Computed values

MgMnO2 (I-42d)
functional: r²SCAN+U
largest atomic moment: 4.00 μB
magnetisation: 0.00 T
lead of parallel spins over the best other order: -118 meV per magnetic atom

VAl2Li2O5 (R3m)
functional: r²SCAN+U
largest atomic moment: 1.95 μB
magnetisation: 0.00 T
lead of parallel spins over the best other order: -328 meV per magnetic atom

HoMnPS (Pnma)
functional: r²SCAN+rVV10
remark: 4f moments left out
largest atomic moment: 4.02 μB
magnetisation: 0.00 T
lead of parallel spins over the best other order: -236 meV per magnetic atom

ZrSc3O (Cm)
functional: r²SCAN
largest atomic moment: 0.52 μB
magnetisation: 0.00 T
size of the spin polarisation at Fermi level: 0.00 %
lead of parallel spins over the best other order: -21 meV per magnetic atom